Computed values

r²SCAN+rVV10 predicts that Ba3BeO4 in R-3c has a shear modulus of 34 GPa and a modulus of elasticity of 89 GPa.
RPBE predicts that a (0001)-oriented rhombohedral Cu3AsTe3Se surface in R3m, #160 (remark: on the Cu3As side of (0001), next to As and Cu) has an activation barrier E_a for dissociating gaseous O2 on the surface, calculated with the RPBE functional of 0.64 eV.
DFT (PBEsol) gives tetragonal CeThO4 in P4/mmm, #123 a net magnetization of 0.00 μB per atom.
r2SCAN meta-GGA predicts that hexagonal Sc3ZrN in P63/mmc, #194 has an E_form of -0.85 eV atom⁻¹.